NbSiCSn (Pmm2) | PBE | near-Fermi-level density of states (DOS, window half-width ≈ 0.2 eV): 0.626 states/eV per atom | average band velocity magnitude at EF: 3.230 10⁵ m/s